Computed values

At the r2SCAN molecular dynamics level, the recoil ejection of GaCl from the surface of bare amorphous InGaZnO4 plus 6.0 HCl/nm² (kick along the outward normal to the group GaCl as a whole with ligands that it shared with its neighbours, which has 4 Ga-O and 1 Cl-Zn bonds to the surface and whose Ga lies 3.52 Å below the highest atom, 1.16 nm² cell at 0 K) (remark: not checked against measurements; may be off, as the trajectory didn't conserve energy well; a learned potential made the glass) shows an outward E_kin of GaCl2(OH) after escape (estimate for 14.28 eV recoil) of 0.40 eV.